First-principles data

* lutetium oxide Lu₂O₃ (R-3c): r2SCAN shifted to the HSE06 gap refractive index at 589 nm (across c) 1.99, refractive index at 589 nm (along c) 1.94; vs experiment: Lu2O3 (C, Ia-3): refractive index = 1.927 (at 589 nm); Lu2O3 (Ia-3): refractive index = 1.9